Computed values

Task: estimate the HISS result for TaW2Nb in C2/m.
Answer: volume per atom 16.6 Å3/atom